Simulation summary

| formula | space group | system | functional | result |
|---|---|---|---|---|
| trigonal InCu₂AuCo₂ | P3m1, trigonal | at 4 GPa | DFT-LDA | density of states within about 0.2 eV of the Fermi level 1.095 states/eV per atom; spin polarisation near the Fermi level -58.01 %; largest spin moment on one atom 0.974 μB |
| LaTiO3 | Imma | - | HSEsol | density of states within about 0.2 eV of the Fermi level 0.338 states/eV per atom |